Computed values

Within AMSET without the carriers' screening of phonons (r²SCAN's bands fitted to HSE06's, with spin-orbit coupling), BiScGe₂Te₆ (space group #146) (temperature: 600, bands: hse06, carriers: electrons, doping: 19) is found to have a thermoelectric power from AMSET for 10¹⁹ electrons/cm³ at 600 K of -428 μV K⁻¹, a peak n-type thermoelectric power factor S²σ at 600 K from AMSET of 9.9 μW/(cm K²), an AMSET power factor at 600 K and optimal electron doping along the most favourable axis of 13.9 μW/(cm K²), a ratio of the maximum n-type power factor along the best axis to the worst-axis power factor at the same carrier concentration (AMSET, 600 K) of 7.0 and a ZT at optimal n-type doping (T = 600 K, assumed κ_L) of 0.48. LuAu₃In₂ (space group #164) was studied in r2SCAN, where its avg. imaginary dielectric constant from band-to-band transitions (800–2500 nm) equals 64.8, its ⟨σ_abs⟩/V over the 700–1350 nm band for a small sphere in H₂O equals 2.7 μm² per μm³ and its ⟨σ_abs⟩/V over the 400–700 nm band for a small sphere in H₂O equals 15.2 μm² per μm³. Within r2SCAN, Mo2S (space group P4/nmm) is found to have a majority-minus-minority spin polarisation of the current of 0.00 %, a min. plasma freq. over all directions of 0.88 eV, a maximum plasma frequency over all directions of 5.89 eV, a ρλ product of 11.0 10⁻¹⁶ Ω m², a resistivity × electron MFP, best axis of 7.5 10⁻¹⁶ Ω m² and a highest ρλ among the transport axes of 223.3 10⁻¹⁶ Ω m². Within r2SCAN, MAX-phase V₂GaN is found to have a maximum on-site magnetic moment of 1.09 Bohr magnetons, a saturation magnetization of 0.00 T, a magnitude of the spin polarisation P at the Fermi energy of 0.00 % and an energy by which FM order is favored over the best competing order of -71 meV per magnetic atom. the (11-23) ordered Ga₀.₂Al₀.₈N surface (space group #160) was studied in r2SCAN (remark: may be polar), where its surface energy per unit area equals 2.9 J m-2. MgZnBe₄N₄ (space group #164) was studied in r2SCAN, where its V/N equals 8 Å³ per atom. Within r2SCAN, Mg₂B₂N (space group #166) is found to have a V/N of 10 Å³ per atom. Hf₂Co (space group #140) (non-spin-polarized) was studied in r2SCAN, where its shear elastic modulus equals 33.1 GPa and its E equals 92.2 GPa. Within r2SCAN, LuB₃O₆ (space group #9) is found to have a density of 4.82 g/cm3, a formation energy with respect to competing phases of 57 meV per atom and a cohesive energy of 6.85 eV atom⁻¹. Within strained cells' stresses (r²SCAN), ruthenium tetraphosphide (space group #92) (temperature: 600, bands: hse06, carriers: holes, doping: 19) is found to have a P-wave modulus (AMSET input) of 308 GPa. Within HSE06, Ga₁₁O₁₅N (space group #1) is found to have a calculated band gap of 3.5 eV. Within r2SCAN, CuRhO₂ (space group #194) is found to have a net spin moment of 0.0 μB per atom. Be2TiSiN4 (space group I-42m) (temperature: 300, grain: 20) was studied in Boltzmann equation in PET-MAD, on a structure that the potential relaxed and DFT didn't, where its average lattice thermal conductivity at 300 K for a grain size of 20 nm (BTE, machine-learning potential) equals 13.75 W m-1 K-1. CsNaHg₂F₆ (space group #26) was studied in r2SCAN, where its enthalpy of formation equals -2.1 eV atom⁻¹. YbFe₂F₆ (space group #136) was studied in r²SCAN+U (remark: the magnetic order is undecided), where its net spin moment equals 0.0 μB per atom. Within r2SCAN, calcium metatantalate (space group #162) is found to have a density of 6.91 g/cm3, a formation energy with respect to competing phases of 46 meV per atom and a cohesive energy of 7.14 eV atom⁻¹. RaSnF₆ (space group #148) was studied in r2SCAN, where its density equals 6.16 g/cm3, its formation energy with respect to competing phases equals -126 meV per atom and its cohesive energy equals 4.60 eV atom⁻¹. Within HSE06, gallium(II) oxide (space group #44) (temperature: 300) is found to have a lattice part of the thermal conductivity parallel to c at 300 K (Boltzmann transport theory, HSE06 hybrid DFT) of 35.32 W m-1 K-1. ScW₂C₃ (space group #166) was studied in r2SCAN, where its density equals 11.54 g/cm3, its formation energy with respect to competing phases equals 94 meV per atom, its cohesive energy equals 7.42 eV atom⁻¹ and its DOS at the Fermi level equals 0.48 per eV per atom. KCuAlO3 (space group Pmma) was studied in r²SCAN+U, where its enthalpy of formation equals -2.1 eV atom⁻¹. Within Boltzmann equation in PET-MAD, on a structure that the potential relaxed and DFT didn't, MgB₁₂C₂ (space group #15) (temperature: 300) is found to have an orientationally averaged κ_ph at T = 300 K from the BTE with MLIP force constants of 39.68 W m-1 K-1, a lattice thermal conductivity (LTC) along the highest-LTC direction, MLFF-based BTE, 300 K of 48.91 W m-1 K-1, a smallest principal value of the MLIP-based BTE lattice thermal conductivity tensor at 300 K of 33.75 W m-1 K-1, a max-to-min anisotropy ratio of the phonon thermal conductivity at 300 K from BTE calculations with a machine-learned force field of 1.45, an average lattice thermal conductivity without isotope scattering at 300 K from the Boltzmann transport equation with a machine-learned interatomic potential of 44.74 W m-1 K-1 and a mean ratio of phonon linewidth to phonon frequency at 300 K from the Boltzmann equation with MLIP force constants of 0.35 %. Within Boltzmann equation in the hybrid HSE06, MgNi₃O₄ (space group #139) (remark: without scattering by spins) is found to have a κ_L,max/κ_L,min at 300 K (HSE06, BTE) of 1.01, a HSE06 lattice thermal conductivity along the least conductive direction at 300 K of 43.6 W m-1 K-1 and an average κ_L at 300 K (HSE06, BTE) of 43.73 W m-1 K-1. Within r2SCAN, Rb₃MgTiBr₉ (space group #156) is found to have a calculated Kane energy at the minimum direct band gap of 0.00 eV. Within r²SCANh, Zn₃Si₂P₆H₄ (space group #122) is found to have a V/N of 16 Å³ per atom. Mg₃PN (space group #148) was studied in HSE06+D3, where its net spin moment equals 0.0 μB per atom. Within r²SCAN+rVV10, ordered MoTe₁.₂₅Se₀.₇₅ (space group #8) is found to have a compression modulus of 40 GPa. FeSn₂SbO₈ (space group #65) was studied in r²SCAN+U, where its compression modulus equals 207 GPa. Within r2SCAN, Y₅Ru₂Bi (space group #140) is found to have a spectral bandwidth of optical hyperbolicity of 0.00 eV, a CIELAB chroma of 3, a L* of 77, a color coordinate a* of 1, a b* color value (+ yellow, − blue) of 3 and a minimum principal-axis plasma energy ħω_p,min of 2.31 eV. Within r²SCAN+rVV10, the (0001) Bi₂SnTe₄ surface (space group #166) is found to have a surface energy per unit area of 0.1 J m-2. Within r2SCAN, ordered Na₀.₅Li₀.₅C₆ (space group #191) is found to have a compression modulus of 150 GPa. Ba₃Be₄Si₄B₄O₂₁ (space group #7) was studied in G0W0 with spin-orbit coupling, where its calculated band gap equals 9.3 eV. Within r²SCAN+U, MnFeO3 (space group C2/m) is found to have a density of 4.67 g/cm3. Measurements on MnFeO3 (bixbyite, Ia-3) find a density of 4.945 g/cm³.